* w-AlN, C–Ge defect pair (C_N–Ge_Al), charge -1, spin 1/2, about Cs symmetry, nucleus: Al with 4 N at 1.85 to 1.91 Å, 3.16 Å from the atom with the most spin, mean of 2 alike: HSE06 (remark: this charge is never the stable one) ²⁷Al nuclear quadrupole coupling constant (NQCC) -2.85 MHz, ηQ 0.83, net unpaired spin inside the atomic Voronoi polyhedron 0.009 electrons, s-orbital spin population in the atom's PAW sphere 0.001 electrons, p-orbital spin population in the atom's PAW sphere 0.002 electrons, atomic d spin population ρd (PAW sphere) 0.002 electrons
* sapphire (Al2O3), Hf–H defect pair (Hf_Al–H_i), charge +1, spin 1/2, about C1 symmetry, nucleus: Al with 6 O at 1.89 to 1.93 Å and 1 H at 1.93 Å, 1.93 Å from the atom with the most spin: DD-PBE0 on HSE06 geometries (remark: this charge is never the stable one) ²⁷Al nuclear quadrupole coupling constant (NQCC) 0.57 MHz, net unpaired spin inside the atomic Voronoi polyhedron -0.004 electrons